Simulation summary

alpha-quartz silica, complex of Zr incorporated on the Si sublattice and the F interstitial (Zr_{Si}–F_{i}), ground-state structure at each charge state q by r²SCAN (remark: the supercell may bias an open shell's anisotropy; not checked against measurements) => slope of the defect formation energy versus biaxial strain in the (001) plane (tensile positive) for charge state 0 -108 meV/%, lowest slope of formation energy vs. tensile strain among defect orientations, uniaxial stress along [100], charge 0 -82 meV/%, rate of change of the formation energy with uniaxial-stress tensile strain along [100], q = 0, highest value over orientations -13 meV/%
gaseous HfF3(NMe2), name: (dimethylamido)trifluorohafnium by binary-encounter-Bethe (BEB) theory on G0W0 levels//ωB97X-D3(BJ) (remark: not checked against measurements) => maximum of the total ionization cross section σ_ion(E) for electron collisions 15.2 Å², electron kinetic energy at the ionisation cross-section peak (E_peak) 91 eV
reaction AlH3(N(CH3)3)* → AlH2(N(CH3)3)* + H* on Al-terminated γ-TiAl(110) precovered with 17.5 Al per nm², periodic surface cell of 1.37 square nanometres by RPBE//rev-vdW-DF2 => forward barrier E_a,fwd, referenced to the adsorbed reactant 0.32 eV, TS energy vs. gas-phase reactant -0.20 eV, difference in gas-referenced transition-state energy between the covered and clean surfaces (covered − clean) 0.53 eV
CH3 adsorbed on (110)-oriented, Al/Rh-terminated RhAl after prior adsorption of 5.9 P atoms per nm², periodic surface cell of 1.01 square nanometres by rev-vdW-DF2 => smallest bond length between C of the adsorbate and P of the surface 1.83 Å, C–H bond distance in the adsorbate 1.10 Å
chlorine diffusion along the [001]-tilt Σ13 (510) symmetric grain boundary in bcc Mo by RPBE (remark: the same calculation in r2SCAN missed its lab check; may depend on the cell's width) => barrier to chlorine migration by an interstitial or interstitialcy mechanism along [1-50] 2.78 eV
bare (100)-oriented MgO surface, ordered monolayer of the amine C6H7N (R-NH2 → RNH2*, R = phenyl), 3.25 molecules/nm², 2 per cell by rev-vdW-DF2 (remark: this kind of calculation missed its lab check; such changes were mostly too negative) => work function change upon coating (vacuum level shift, no band bending) -0.59 eV
ZrO2 (orthorhombic, Pca21, polar) with 6.25% of the anions replaced by Se, Zr32O60Se4 cell at zero stress, coherent polarization reversal via the tetragonal structure by r2SCAN+rVV10 (remark: the tetragonal structure is no minimum here, so the path may pass by others) => mean displacement of the anion sublattice relative to the cation sublattice 0.687 Å, mean effective charge of an anion over its switching displacement -1.97 e
amorphous multicomponent oxide with In, Ga and Zn cations in a mole ratio of 2:1:3, O atom (neighbours Ga at 1.88 Å (which has 4 O), In at 2.18 Å (5 O), In at 2.25 Å (4 O), In at 2.34 Å (5 O); 2.6 Å from the defect) at an O vacancy (charge 0; the missing O was bonded to 3 In; nearest metals In at 1.9 Å, In at 2.0 Å, In at 2.6 Å, Ga at 2.7 Å and Ga at 3.2 Å), spectrum broadened by 1 eV, photon energies calibrated using the experimental ZnO peak by r2SCAN with half a core hole (remark: such values missed their lab check; a learned potential made the glass) => photon energy at which the O K-edge absorption cross section first reaches 0.25 Mb 531.14 eV, center of gravity of the O K-edge absorption from 528 to 548 eV 538.40 eV, energy of the 1st of 5 peaks in the oxygen K-edge X-ray absorption spectrum 532.4 eV, energy position of oxygen K-edge XANES peak 2 of 5 533.8 eV, O K-edge XANES peak position (peak 3 of 5) 536.2 eV, photon energy of the 4th of 5 absorption maxima at the oxygen K edge 539.0 eV
Al,Nb co-doped antipolar orthorhombic Pbca HfO2 with 6.25% Al and 6.25% Nb on the cation sites, Hf28Al2Nb2O64 SQS supercell, one configuration, matched to the polar phase's (001) plane at -2% biaxial strain, own lowest-energy orientation by r2SCAN+rVV10 => effective coordination number of oxygen 3.3, average bond length l_av of O 2.111 Å
first TS in the Si-O bond-breaking reaction of OH⁻(aq) with the SiO2 model cluster Si(OH)F2-OSiH3, no further explicit waters, etchant at 1 mol/L, associative path; at this point: Si-O forms and H transfer by B3LYP-D4/C-PCM => d(Si–O) for the bond to the leaving group 1.617 Å, magnitude of the imaginary vibrational frequency 258 cm⁻¹, forming Si–O bond distance 2.508 Å, angle between the forming bond and the leaving-group bond 83 °
MoC (P-6m2), Cd migration by the vacancy mechanism, on C's site, paired with a vacancy of C by r²SCAN => Bader atomic charge of cadmium in the transition-state configuration -0.01 e, transition-state cadmium magnetic moment 0 Bohr magnetons, V_rel (saddle point) 17.9 Å3, minimum Cd-C distance at the transition state 2.11 Å, minimum Cd-Mo distance at the transition state 2.35 Å
monoclinic hafnium oxide, Sc incorporated on the Hf sublattice (ScHf), charge +1, spin 1, about C1 symmetry, nucleus: Sc with 7 O at 2.11 to 2.21 Å, part of the defect, 2.16 Å from the atom with the most spin by HSE06 (remark: transition-metal guests' couplings missed their lab check; a lower, rearranged state exists) => Fermi contact hyperfine coupling of ⁴⁵Sc -12.0 MHz, anisotropic hyperfine constant b of ⁴⁵Sc (A∥ = a + 2b) 0.50 MHz
HZO (No. 7), Sb incorporated on the Hf sublattice (SbHf), overall spin moment 1 μB when the defect charge is -4, 0 μB when it is -5 by HISS (remark: one charge is never the lowest (negative U); the same atoms are lower as another defect; an unsure charge correction; such values missed their lab check) => reorganization energy in charge state -4, from the optimized geometry of charge state -5 1.33 eV, HR factor, q = -4, starting at the q = -5 geometry 50, ħΩ (charge -4, -4/-5 configuration coordinate) 23 meV, reorganization energy in charge state -5, from the optimized geometry of charge state -4 1.26 eV, HR factor, q = -5, starting at the q = -4 geometry 42, ħΩ (charge -5, -4/-5 configuration coordinate) 25 meV
interstitial H near the interface of SiO2 on relaxed Si0.5Ge0.5(001), 1.0 Å inward from interface 2 in amorphous SiO2, bonded to 1 Ge + 1 Si at q = +1 and to 1 Si at q = -1 by HSE06 (remark: one site in one model; this method missed its lab check; includes rebonding) => offset ΔQ of the potential energy minima in the configuration coordinate diagram, +1/-1 8.2 amu^½ Å
amorphous oxide of Ga and Zn in the atomic ratio 5:1, O atom (bonded to 3 Ga; 3.15 Å from the defect) at interstitial H (charge -1; as H on metal; nearest metals Ga at 1.6 Å, Ga at 2.6 Å, Ga at 2.7 Å, Ga at 2.8 Å and Zn at 2.9 Å) by HSE06 on r2SCAN geometries (remark: such values missed their lab check; a learned potential made the glass; usually not the lowest form at this charge) => oxygen-17 quadrupolar coupling C_Q 4.62 MHz
aqueous cleavage of the Si-H bond of Si-H at a corner of a ten-atom cage cut from silicon and capped with H, as on a (111) face (a cluster model of silicon) by OH⁻ with N(CH3)4⁺, explicit solvation by 3 extra waters, 1 molar etchant in preassociated form, associative channel by ωB97M-V/C-PCM//B3LYP-D4 (remark: this method missed its lab check; in ωB97M-V/SMD it lies below a neighboring minimum, so is no barrier from that side) => G(TS3, H transfer) − G(isolated reactants) at 25 °C 54.7 kJ/mol
pristine (010) facet of Pnma NiSi (smallest lattice constant b), Si atom (bonded to 2 C and 2 Cl) of intact adsorbed SiMe2Cl2, surface coverage 0.89 nm⁻² by PBEsol ΔSCF on r2SCAN+rVV10 geometries (remark: its lab check passed, but had no case like this; the thin slab distorts; the surface is metastable, as it has a lower form; at best metastable, as a reacted form is lower) => Si 2p3/2 binding energy (referenced to the Fermi level, calibrated to one measured line) 102.40 eV, Si 2p3/2 chemical shift referenced to the substrate's own Si 2p3/2 line 2.64 eV
Zn on Al's site near the interface of amorphous Al2O3 on amorphous InGaZn4O7, 0.9 Å into the amorphous Al2O3 from interface 2, at a site bonded to 5 O by HSE06 (remark: one site in one model; the glass itself may hold the carrier; involves a charge at which the stack's own anions bond to each other; not converged with the cell's size; this method missed its lab check) => E(+1/0) − E_V, with E_V of amorphous InGaZn4O7 0.78 eV, depth of the (+1/0) defect level below the conduction band edge of amorphous InGaZn4O7 1.69 eV, E(+1/0) − E_V, with E_V of amorphous Al2O3 0.83 eV, depth of the (+1/0) defect level below the conduction band edge of amorphous Al2O3 4.61 eV
a Si dangling bond (backed by three C) with B in place of the Si near the interface of SiO2 on the polar faces of 4H-SiC (model 3), 0.7 Å into the 4H-SiC from interface 1, the Si face, (0001), of 4H-SiC against SiO2 by TASK (remark: one site in one model; one charge is only metastable; the same calculation in HSE06 missed its lab check) => trap energy E_T − E_V for the -1/-2 transition, with E_V of 4H-SiC 3.43 eV
fluorinated β-Ga2O3(010), θ(F) = 11.6 nm⁻², ligand transfer F* + AlCl(CH3)2 → Cl* + AlF(CH3)2, which hands Cl to a top Ga atom (originally bonded to 3 F and 2 O), in-plane supercell area: 1.37 nm2 by rev-vdW-DF2//r2SCAN+rVV10 (remark: not checked against measurements; the ligand ends on another atom; the surface is metastable, as it has a lower form) => reaction energy at infinite separation of both reactants and products -0.58 eV, energy change on desorption of the gaseous product 1.33 eV
gaseous Pt(CH3C(O)O)F5 by ωB97M-V//ωB97X-D3(BJ) => ground-state spin degeneracy 2S+1 3
rutile tin dioxide, complex of In incorporated on the Sn sublattice and In incorporated on the Sn sublattice (InSn–InSn), charge 0, spin 1, about Cs symmetry, nucleus: Sn with 6 O at 2.05 to 2.08 Å, 7.4 Å from the atom with the most spin, mean of 2 alike by HSE06 (remark: the isotropic part lacks core polarization) => isotropic component of the tin-119 hyperfine tensor 8.92 MHz, axial component b of the tin-119 hyperfine tensor (A∥ = A_iso + 2b) -0.47 MHz
pseudomorphic Si0.5Ge0.5 layer on the Si(001) substrate, Si atom (bonded to 1 H at 1.71 Å and 4 Si at 2.33 to 2.53 Å; bonded to the added H; 6.3 Å into the Si from the interface) at interstitial H (charge -1; 7.3 Å into the Si from the interface) in a stack by r2SCAN ΔSCF on HSE06 geometries (remark: atoms' shifts narrowly missed their lab check; one small model of the interface; the frozen core made Si's shifts 12% too large in test molecules) => Si 2p CLS vs. the same atom with the defect absent -0.42 eV
hydroxylated wurtzite ZnO(0001) with a bridging OH density of 5.6 × 10¹⁴ cm⁻², Si atom (in SiH3; bonded to 3 H, and to O of the surface) of reacted SiH4 (split into SiH3 (on O) and H (on Zn)), surface coverage 0.92 nm⁻² by HSE06 ΔSCF on r2SCAN+rVV10 geometries (remark: its lab check passed, but had no case like this; the slab has an unscreened polarization field; the slab's own field lowers the top's lines by roughly 0.2 eV against the substrate's; other products may be lower) => Si 2p3/2 BE (vs. E_vac of the adsorbate-free surface, one-point calibration to experiment) 103.86 eV